Cu2MnTe4Zr (Fmm2); HSE; CBM effective mass 0.48 m_e
AsMg2Sb3Sr4 (Cm); r²SCAN+rVV10; CBM effective mass 0.33 m_e
Cd2MgO6Zn3 (P1); r²SCAN+D3(BJ); CBM effective mass 0.18 m_e
C4Si3Ti (P3m1); GGA-PBEsol; CBM effective mass 1.03 m_e
Ag2Al2Se3S (C2); LDA; CBM effective mass 0.14 m_e
K4Li4TeSe3 (Pm); GGA-PBEsol; CBM effective mass 0.26 m_e
MgCdZn2Te4 (P3m1); r²SCAN; CBM effective mass 0.13 m_e
Al2AsGa3P4 (Imm2); HSE (remark: doubtful); CBM effective mass 0.34 m_e
AlGaInN3 (P3m1); SCAN+rVV10; CBM effective mass 0.15 m_e
Cd6S2Se5Zn (R3m); r²SCAN; CBM effective mass 0.11 m_e
IrMgScSi (F-43m); LDA; CBM effective mass 0.33 m_e
C7GeSi6 (I-4m2); rev-vdW-DF2 (remark: doubtful); CBM effective mass 0.33 m_e